Compound; Space group; Theory; Remark; ΔEf [eV per atom]
Ge3C; No. 160; PET-OMat-S (machine-learned potential); -; 0.55
Hf3As2S3; No. 189; PW91; doubtful: it includes the strain energy of another functional's geometry; -1.16